Calculated properties

Formula; Theory; Ti–I bond distance (reacting bond, first reactant) [Å]; Mayer's bond order for the reacting titanium-iodine bond in the first-listed reactant; Hirshfeld charge of Ti in the first reactant [e]; Separation between the H and N atoms of the second reactant's reacting bond [Å]; H-N Mayer BO (reacting bond, reactant 2)
the gas-phase protolysis Ti(NH2)2I2 + NH3 → Ti(NH2)3I + HI; ωB97X-D3(BJ); 2.55; 1.11; 0.40; 1.01; 1.00